DFT results

Q: What does DFT-r2SCAN give for Ca₃Mg (space group P4/mmm, tetragonal)?
A: The 11 component of the elastic stiffness tensor in Voigt notation is 34.5 GPa, the 12 component of the elastic stiffness tensor in Voigt notation is 10.1 GPa, the 13 component of the elastic stiffness tensor in Voigt notation is 19.4 GPa, the 33 component of the elastic stiffness tensor in Voigt notation is 24.3 GPa, the 44 component of the elastic stiffness tensor in Voigt notation is 21.2 GPa and the 66 component of the elastic stiffness tensor in Voigt notation is 15.4 GPa.

Task: estimate the DFT-r2SCAN result for Al₄Pt₁₃Y₆ (space group Im-3m, cubic) (remark: metallic, and in good metals electrons carry most of the heat).
Answer: bulk-to-shear modulus ratio 2.51, longitudinal wave speed cL 4.42 km s⁻¹, vt 2.25 km s⁻¹, average sound speed v_avg 2.53 km s⁻¹, Debye temperature θD 284 K and minimal lattice thermal conductivity (k_min) 0.71 W/m·K